[RPBE ΔSCF on r2SCAN+rVV10 geometries] bare Co(0001) surface, surface Co atom (bonded to 9 Co, and to Ru of the adsorbate; 0.1 Å below the adsorbate-free surface's top heavy atom) beside the adsorbed product of the step Ru(dmbd)(CO)3 → Ru(dmbd)(CO)2* + CO* (dmbd = 2,3-dimethylbutadiene), at a coverage of 1.19/nm² (remark: its lab check passed, but had no case like this; its calibration, in a metal, may not carry over; the product may have lower forms; about the mean of a spin-split line): binding energy Eb of the cobalt 2p3/2 level with respect to the Fermi energy after calibration to one experimental line = 778.25 eV
[RPBE ΔSCF on r2SCAN+rVV10 geometries] clean Si-Co-Si trilayer-terminated CoSi2(111), surface Co atom (bonded to 7 Si, and to S of the adsorbate; 0.7 Å below the adsorbate-free surface's top heavy atom) beside reacted SOCl2 (split into OS (on Co and Si) and 2 × Cl (on Co and Si)), at a coverage of 0.91/nm² (remark: its lab check passed, but had no case like this; its calibration, in a metal, may not carry over; other products may be lower): binding energy Eb of the cobalt 2p3/2 level with respect to the Fermi energy after calibration to one experimental line = 778.60 eV